Simulation summary

When the iron nickel platinum boride Fe6NiPtB8 in C2 is calculated with PBEsol, the mean interatomic distance between nickel and its 7 nearest neighbouring atoms is 2.179 Å and the mean interatomic distance between platinum and its 7 nearest neighbouring atoms is 2.210 Å.